AlCr2VO6 [R3] by r2SCAN -> volumetric mass density 4.87 g/cm³, ΔE vs. competing phases 30 meV per atom, E_coh 5.91 eV/atom